Simulation summary

DFT (r2SCAN) gives TiO2 (Pna21) (+1% uniaxial strain along [010]) a lowest q = 0 optical phonon frequency ν_opt (minus sign if imaginary) of 22.02 cm⁻¹, an average high-frequency dielectric constant of 2.986 and a long-wavelength index of refraction (isotropic average) of 1.728. Measurements on unstrained TiO2 (anatase, I41/amd) find a refractive index of 2.55 (in air). Measurements on unstrained TiO2 (rutile, P42/mnm) find an electronic permittivity of 7.33 (low temperature).
DFT-PBEsol gives BeSe (P42/mnm) (+1% axial strain in the [001] direction) a lowest q = 0 optical phonon frequency ν_opt (minus sign if imaginary) of 36.26 cm⁻¹, a κl,avg (300 K) of 38.38 W/(m K), a lattice contribution to the thermal conductivity normal to the c axis at room temperature of 31.35 W/(m K), a c-axis lattice thermal conductivity at room temperature of 52.45 W/(m K) and a mean phonon thermal conductivity κph at room temperature, excluding phonon-isotope scattering of 50.41 W/(m K).
DFT-PBEsol gives InGa5P5Sb (P3m1) (ε_biax = +1.2% in the (0001) plane) a lowest q = 0 optical phonon frequency ν_opt (minus sign if imaginary) of 35.47 cm⁻¹.
PET-OMat-S (machine-learned potential) gives Pb2C (I-4m2) a lowest q = 0 optical phonon frequency ν_opt (minus sign if imaginary) of 27.28 cm⁻¹.
hybrid DFT (HSE06) predicts that K2NiF4-type Ca2SiO4 has a lowest q = 0 optical phonon frequency ν_opt (minus sign if imaginary) of 197.9 cm⁻¹.
hybrid DFT (HSE06) predicts that PtNiAgAl3 (P4mm) (on the lattice of PtNiCuAl3) has a lowest q = 0 optical phonon frequency ν_opt (minus sign if imaginary) of 85.73 cm⁻¹.
DFT (r2SCAN) predicts that Ni5Ge (Cmmm) has a lowest q = 0 optical phonon frequency ν_opt (minus sign if imaginary) of 165.7 cm⁻¹.
HSEsol predicts that MgLaPt2P2 (P-3m1) (on the lattice of MgLaNi2P2) has a lowest q = 0 optical phonon frequency ν_opt (minus sign if imaginary) of 84.07 cm⁻¹.
DFT-PBEsol gives CaSc2O4 (Fd-3m) a lowest q = 0 optical phonon frequency ν_opt (minus sign if imaginary) of 152.4 cm⁻¹, an average high-frequency dielectric constant of 4.114, a κl,avg (300 K) of 12.96 W/(m K), a mean phonon thermal conductivity κph at room temperature, excluding phonon-isotope scattering of 13.01 W/(m K), a long-wavelength index of refraction (isotropic average) of 2.028 and an extraordinary minus ordinary refractive index of 0.000.
r2SCAN+rVV10 predicts that Mn3Te4 (R-3m) has a lowest q = 0 optical phonon frequency ν_opt (minus sign if imaginary) of 37.05 cm⁻¹.
PET-OMAD-S (machine-learned potential) predicts that InAl4SbAs4 (R3m) has a lowest q = 0 optical phonon frequency ν_opt (minus sign if imaginary) of 35.78 cm⁻¹.
DFT (r2SCAN) predicts that Nb3IrRu2 (P4/mmm) has a lowest q = 0 optical phonon frequency ν_opt (minus sign if imaginary) of 58.74 cm⁻¹.
hybrid DFT (HSE06) gives beta-Bi2Ti4O11 (ε_biax = +2% in the (001) plane) a lowest q = 0 optical phonon frequency ν_opt (minus sign if imaginary) of -79.93 cm⁻¹.
DFT-PBEsol gives half-Heusler HfPtGe (F-43m) (at 5 GPa) a lowest q = 0 optical phonon frequency ν_opt (minus sign if imaginary) of 182.6 cm⁻¹, a κl,avg (300 K) of 21.53 W/(m K) and a mean phonon thermal conductivity κph at room temperature, excluding phonon-isotope scattering of 22.15 W/(m K).
DFT-PBEsol predicts that LaPdSn (P-6m2) has a lowest q = 0 optical phonon frequency ν_opt (minus sign if imaginary) of 89.32 cm⁻¹.
HISS predicts that TiWCoCu (Pmmm) (+2% axial strain in the [001] direction) has a lowest q = 0 optical phonon frequency ν_opt (minus sign if imaginary) of 118.8 cm⁻¹.
DFT-PBEsol predicts that Ni3Rh (Pm-3m) has a lowest q = 0 optical phonon frequency ν_opt (minus sign if imaginary) of 181.1 cm⁻¹.
DFT-PBEsol predicts that CdAlSbSe (R3m) (ε_biax = -1% in the (0001) plane) has a lowest q = 0 optical phonon frequency ν_opt (minus sign if imaginary) of 40.77 cm⁻¹.
PBEsol+D3(BJ) predicts that zinc-blende AlSb ([110] axis strained by +2%, remaining dimensions unchanged) has a lowest q = 0 optical phonon frequency ν_opt (minus sign if imaginary) of 320.1 cm⁻¹.
DFT (r2SCAN) gives Au5In (P-62m) a lowest q = 0 optical phonon frequency ν_opt (minus sign if imaginary) of 43.01 cm⁻¹.
HSEsol predicts that NbSi2 (Cmcm) has a lowest q = 0 optical phonon frequency ν_opt (minus sign if imaginary) of 111.7 cm⁻¹.
LDA+U predicts that VO2 (Fm-3m) (on the lattice of CrO2) has a lowest q = 0 optical phonon frequency ν_opt (minus sign if imaginary) of 205.4 cm⁻¹.
MACE-MPA-0 (machine-learned potential) gives MoRu2Cu (I4/mmm) a lowest q = 0 optical phonon frequency ν_opt (minus sign if imaginary) of 131.7 cm⁻¹.
PET-OMat-S (machine-learned potential) gives V2Zn2C (R-3m) a lowest q = 0 optical phonon frequency ν_opt (minus sign if imaginary) of 79.46 cm⁻¹.
hybrid DFT (HSE06) predicts that IrPt2Al2 (P-3m1) (at 5 GPa) has a lowest q = 0 optical phonon frequency ν_opt (minus sign if imaginary) of 131.7 cm⁻¹.
DFT-PBEsol gives V7Al (Cmmm) a lowest q = 0 optical phonon frequency ν_opt (minus sign if imaginary) of 139.9 cm⁻¹.
HSE06+D3(BJ) gives WSTe (P-6m2) a lowest q = 0 optical phonon frequency ν_opt (minus sign if imaginary) of 35.24 cm⁻¹.
SevenNet-0 (machine-learned potential) gives VCrNi8 (P4/m) (ε_biax = +2.4% in the (001) plane) a lowest q = 0 optical phonon frequency ν_opt (minus sign if imaginary) of 125.7 cm⁻¹.
DFT (r2SCAN) gives cubic LaOF (F-43m) a lowest q = 0 optical phonon frequency ν_opt (minus sign if imaginary) of 230.5 cm⁻¹, a κl,avg (300 K) of 10.26 W/(m K) and a mean phonon thermal conductivity κph at room temperature, excluding phonon-isotope scattering of 10.26 W/(m K).
DFT-PBEsol predicts that Rb2PdF2Br2 (Pmm2) has a lowest q = 0 optical phonon frequency ν_opt (minus sign if imaginary) of 50.55 cm⁻¹, an average high-frequency dielectric constant of 2.934 and a long-wavelength index of refraction (isotropic average) of 1.713.
DFT-PBEsol predicts that InTaO4 (C2/m) (with the lattice vectors of InVO4) has a lowest q = 0 optical phonon frequency ν_opt (minus sign if imaginary) of -69.51 cm⁻¹, an average high-frequency dielectric constant of 3.843 and a long-wavelength index of refraction (isotropic average) of 1.960.
DFT (r2SCAN) predicts that MgCd2ZnO4 (R3m) (+1.8% shear, axes [0001] and [11-20]) has a lowest q = 0 optical phonon frequency ν_opt (minus sign if imaginary) of 26.04 cm⁻¹.